{"formula": "Cl in place of Co at the Σ = 5 (310) symmetric tilt grain boundary (tilt axis [001]) in fluorite CoSi2", "case": "lowest-energy site, one solute atom per 0.89 nm²", "xc": "DFT (r2SCAN)", "shortest Cl-Si distance from the solute [Å]": 2.31, "shortest Cl-Co distance from the solute [Å]": 2.32, "Bader charge of the Cl solute [e]": -0.75, "Voronoi volume of the Cl solute [Å³]": 15.9}
{"formula": "Cl replacing Mo at the (103)[010] STGB in C11b MoSi2", "case": "lowest-energy site, one solute atom per 0.99 nm²", "xc": "DFT (r2SCAN)", "shortest Cl-Si distance from the solute [Å]": 2.16, "Bader charge of the Cl solute [e]": -1.09, "Voronoi volume of the Cl solute [Å³]": 14.4}
{"formula": "TiSi2 (Strukturbericht C54), (011) twin boundary, Cl on Ti site", "case": "most stable site, one solute atom per 1.13 nm², with a the shortest axis and c the longest", "xc": "DFT (r2SCAN)", "shortest Cl-Si distance from the solute [Å]": 2.32, "shortest Cl-Ti distance from the solute [Å]": 2.51, "Bader charge of the Cl solute [e]": -0.78, "Voronoi volume of the Cl solute [Å³]": 17.2}
{"formula": "Cl at the Cu(111)/β-Si3N4(0001) coincidence interface", "case": "optimal segregation site, A = 0.50 nm² per solute, coincidence lattice of 9:1 surface meshes, azimuthal rotation 0°, Si3N4 strained by -0.3% and -0.3%", "xc": "DFT (r2SCAN)", "remark": "an idealized interface, with no sites tried inside the Si3N4", "shortest Cl-Si distance from the solute [Å]": 2.14, "shortest Cl-Cu distance from the solute [Å]": 2.28, "shortest Cl-N distance from the solute [Å]": 2.82, "Bader charge of the Cl solute [e]": -0.75, "Voronoi volume of the Cl solute [Å³]": 15.8}